Computed values

InCu₄Sn (F4̄3m) by PET-MAD-S 1.6 (machine-learned potential) → formation energy per atom 0.05 eV atom⁻¹
SrCaAlNbO₆ (F4̄3m) by TM → formation energy per atom -3.12 eV atom⁻¹
Li₆AgAuO₂ (P6̄m2) by HSE06 → formation energy per atom -1.01 eV atom⁻¹
Cs3RbNa4Se2Te2 (I4mm) by r2SCAN → formation energy per atom -1.27 eV atom⁻¹
In₂GaAlAs₃P (Cm) by SevenNet-l3i5 (machine-learned potential) → formation energy per atom -0.34 eV atom⁻¹
BaMgPd₂Cd₂ (P3̄m1) by AM05 → formation energy per atom -0.39 eV atom⁻¹
CuSn₂Sb (R3m) by BEEF-vdW (remark: doubtful: it includes the strain energy of another functional's geometry) → formation energy per atom 0.13 eV atom⁻¹
CaBeZnTe3 (P3m1) by r2SCAN → formation energy per atom -0.76 eV atom⁻¹